Calculated properties

DFT (r2SCAN) gives substitutional Cu on the Al site at the Σ5 (210)[001] symmetric tilt grain boundary in L1₂-ordered Al<sub>3</sub>Sc (solute coverage of one atom per 1.12 nm²) (remark: not checked against measurements) a min E<sub>seg</sub> vs. substitutional solute in bulk Al<sub>3</sub>Sc (E<sub>seg</sub> < 0: segregation favored) of -0.63 eV.